Simulation summary

When a V_O–NH complex near the o-HfO₂(100)/a-SiO₂ interface (within orthorhombic-phase HfO₂ at a distance of 0.7 Å from interface 1) is calculated with TASK (remark: one site in one model; a metastable level in HSE06; the passivant doesn't stay bonded at the defect; its depth differs with its charge; the same calculation in HSE06 missed its lab check), the transition level above valence band of orthorhombic HfO2 (+4/+3) is 1.95 eV, the transition level above valence band of orthorhombic HfO2 (+3/+2) is 1.58 eV and the transition level above valence band of orthorhombic HfO2 (+2/+1) is 1.74 eV.